Q: What does PBEsol + SOC give for RhAuZn2 intermetallic in P4/mmm, No. 123?
A: The phonon cutoff energy is 28 meV.

Task: estimate the r²SCAN result for HfRh4Zn2In intermetallic in P4/mmm, No. 123.
Answer: phonon cutoff energy 30 meV

Q: What does r²SCAN give for yttrium boride (YB12) in Fm-3m, No. 225?
A: The phonon cutoff energy is 130 meV.

Q: What does r²SCAN give for strontium copper aluminum germanide (Sr2Cu3AlGe4) in P-4m2, No. 115?
A: The phonon cutoff energy is 39 meV.

Q: What does r²SCAN give for scandium rhodium germanide (Sc4Rh7Ge6) in Im-3m, No. 229?
A: The phonon cutoff energy is 35 meV.

Q: What does PBEsol + SOC give for HfTi2O in Cmmm?
A: The phonon cutoff energy is 70 meV.

Q: What does PBEsol + SOC give for strontium platinum silicide (SrPtSi) in P2_13, No. 198?
A: The phonon cutoff energy is 50 meV.

Q: What does r²SCAN give for praseodymium rhodium carbide (PrRh3C) in Pm-3m, No. 221?
A: The phonon cutoff energy is 69 meV.

Q: What does PBEsol + SOC give for copper antimonide (Cu2Sb) in P4/nmm, No. 129?
A: The phonon cutoff energy is 27 meV.

Task: estimate the r²SCAN result for Ni2HfGa intermetallic in Fm-3m, No. 225.
Answer: phonon cutoff energy 26 meV

Q: What does r²SCAN give for BaAg intermetallic in Pnma, No. 62?
A: The phonon cutoff energy is 12 meV.

Q: What does PBEsol + SOC give for hexagonal WC in P-6m2?
A: The phonon cutoff energy is 94 meV.

Q: What does PBEsol + SOC give for barium gold germanide (BaAuGe3) in I4mm, No. 107?
A: The phonon cutoff energy is 26 meV.

Q: What does r²SCAN give for YNiP in P63/mmc?
A: The phonon cutoff energy is 47 meV.

Task: estimate the r²SCAN result for Nb4NiSi in P4/mcc.
Answer: phonon cutoff energy 55 meV

Task: estimate the PBEsol on HSE06 bands result for CB electrons in zircon-type VScO4.
Answer: phonon cutoff energy 122 meV

Q: What does r²SCAN give for D022-Ga3Ti?
A: The phonon cutoff energy is 36 meV.

Task: estimate the r²SCAN result for Sc4RhPd3 intermetallic in P4/mmm, No. 123.
Answer: phonon cutoff energy 36 meV

Q: What does r²SCAN give for dysprosium cobalt carbide (DyCoC2) in Amm2, No. 38?
A: The phonon cutoff energy is 160 meV.

Q: What does PBEsol + SOC give for palladium thallium sulfide (Pd3Tl2S2) in R-3m, No. 166?
A: The phonon cutoff energy is 43 meV.

Task: estimate the r²SCAN result for PdSbTe in P2_13, No. 198.
Answer: phonon cutoff energy 21 meV

Q: What does r²SCAN give for strontium nickel copper antimonide (Sr2NiCuSb2) in P-6m2, No. 187?
A: The phonon cutoff energy is 26 meV.

Q: What does PBEsol + SOC give for Nb2Sn intermetallic in I4/mmm, No. 139?
A: The phonon cutoff energy is 30 meV.

Task: estimate the PBEsol + SOC result for strontium iridium phosphide (SrIrP) in P2_13, No. 198.
Answer: phonon cutoff energy 52 meV